First-principles data

Calculations on the recoil ejection of CuO from the surface of initially adsorbate-free Cu(111) slab with O added at an areal density of 1.5 nm⁻² (outward-normal kick to the whole CuO group incl. shared ligands, 9 Cu-Cu and 2 O-Cu bonds to the surface, Cu 1.09 Å below the highest atom, 0.66 nm² cell, 0 K, single trajectory at 7.744 eV recoil) with r²SCAN molecular dynamics yield a largest displacement in the slab (as the CuO comes clear) of 0.29 Å.
Calculations on the recoil ejection of GeH from the surface of Ge(100)-(2×1) with one SH and one H on each dimer, all SH on the same side of the dimer row (COM kick to GeH along the outward normal, E_recoil = 7.901 eV, 3 Ge-Ge bonds to slab, group's Ge at depth 2.34 Å from topmost atom, A_cell = 1.28 nm², T = 0 K, one run) with r²SCAN molecular dynamics yield a largest displacement in the slab (as the GeH comes clear) of 1.14 Å.